Simulation summary

Q: What does HSE give for As1 Ga1 In1 N1 (Pmn2₁)?
A: The cell volume per atom is 19 Å³/atom.